Simulation summary

According to SOGGA, tetragonal BTO (P4mm, No. 99) (-2.4% biaxial strain in the (110) plane, other dimensions held) has a strain-induced change in total energy of 17.76 meV/atom and a mean biaxial stress (tension positive) of -9.799 GPa.